With MACE-MPA-0 (machine-learned potential), we obtain for Hf6Ga2Ge (P4/mmm) a single-crystal elastic constant C11 of 194.8 GPa, a single-crystal elastic constant C12 of 35.00 GPa, a single-crystal elastic constant C13 of 66.62 GPa, a single-crystal elastic constant C33 of 152.7 GPa and a single-crystal elastic constant C44 of 5.65 GPa.
Calculations on Ca2Ni2O5 (P4/mmm) (+2.4% (110) biaxial strain) with HSEsol yield an E_strained − E_unstrained of 12.23 meV per atom and an average of the two in-plane principal stresses (tension taken as positive) of 7.474 GPa.